Computed values

Crystal & Space group & Case & measured & Functional & Remark & Result \\
\hline
rhombohedral PbSSeSn(11$\bar{2}$0) surface & R3m & 8.4 Å thin film & - & rev-vdW-DF2 & - & computed E$_{gap}$ 0.9 eV \\
triclinic Al$_2$AsSb & P1 & S on the As site (SAs) (site 3 of 3), site fraction 1/6 & - & r2SCAN & doubtful & net spin magnetic moment per cell 0.334 Bohr magnetons; maximum atom-resolved spin moment 0.035 Bohr magnetons \\
monoclinic As$_3$Ga$_5$InP$_3$ & Cm & - & - & PET-OMAD-S (machine-learned potential) & - & Voigt–Reuss–Hill shear modulus 36.79 GPa; Young's modulus E in the Hill approximation 93.54 GPa; max. Γ phonon freq. (computed cell) 346.0 cm-1; mixing enthalpy with respect to Cm In$_2$PAs and Cm Ga$_2$PAs 12.48 meV per atom; Voigt-Reuss-Hill Poisson ratio ν$_{VRH}$ 0.271; calculated Vickers hardness (empirical relation) 5.556 GPa \\
monoclinic PdSSe(010) surface & P2$_1$/c & 5.8 Å thin film & - & PBEsol & - & γ$_{surf}$ 0.4 J m-2 \\
zirconia & - & slab model of the (101) surface, ca. 15 Å thick, outermost oxygen exchanged for sulfur & - & r2SCAN+D3(BJ) & - & valence band maximum below the vacuum level 7.4 eV \\
orthorhombic indium(I) iodide & Cmcm & S on the I site (SI), site fraction 1/12 & - & MACE-MPA-0 (machine-learned potential) & doubtful: it includes the strain energy of another functional's geometry & ΔE$_{sub}$ 1.1 eV \\
orthorhombic La$_4$O$_2$SSe$_3$ & Pmc2$_1$ & - & - & vdW-DF-cx & doubtful: it includes the strain energy of another functional's geometry & mixing enthalpy with respect to Pnma La$_2$OS$_2$ and Pnma La$_2$OSe$_2$ 10.24 meV per atom \\
orthorhombic NaSn$_2$(100) surface & Fmmm & 11.6 Å thin film & - & PBEsol & - & γ$_{surf}$ 0.3 J m-2 \\
Ag & Fm-3m & (111) surface, 21.5 Å film & work function = 4.5 eV (single crystal, (111) face, 298 K, UPS secondary electron cutoff) & LDA & - & work function φ 4.9 eV \\
ScTaRu2 & Fm-3m & (110) surface, 11.1 Å film & - & PBE & - & computed E$_{gap}$ 0.0 eV \\
monoclinic GeHfO$_7$Y$_2$(010) surface & Cm & 13.9 Å thin film & - & TPSS & - & valence band maximum below the vacuum level 5.6 eV \\
Heusler MnNi$_2$Sn(110) surface & - & 8.4 Å thin film & - & PBEsol & - & mean distance to the closest neighbouring atom 2.504 angstrom; separation of the film's two opposite outermost atomic planes 6.907 angstrom; shortest interatomic contact 2.456 angstrom \\
ScGa3C3 & P-6m2 & (11-20) surface, 8.6 Å film & - & PBEsol & - & computed minimum vertical band gap 0.369 eV \\
tetragonal BiCuOTe(100) surface & P4/nmm & 6.1 Å thin film & bulk BiCuOTe (P4/nmm): band gap = 0.4 eV (approximate value) & r2SCAN & - & computed E$_{gap}$ 0.0 eV \\
AlBNSb & R3m & Zn substituting for Al, 14.3% Zn & - & WC & - & D(E) averaged from about 0.4 eV below to about 0.4 eV above E$_F$ 0.112 states/eV per atom \\
PNbS4 & I-4 & (100) surface, 14.1 Å film & - & HSE06 & doubtful: the cells may differ in a second way, such as a distortion that only some of them made, so their differences needn't come from the stated change & computed E$_{gap}$ 0.0 eV \\